First-principles data

At the DFT (r2SCAN) level, Si self-diffusion along the Σ3 (112)[1-10] symmetric tilt grain boundary in diamond-cubic Si (charge state 0) (remark: not checked against measurements) shows a vacancy migration barrier along [1-10] (Si vacancy) of 1.04 eV, a vacancy migration barrier along [11-1] (Si vacancy) of 1.43 eV, a Si SIA migration energy along [1-10] of 0.42 eV and a Si SIA migration energy along [11-1] of 1.56 eV.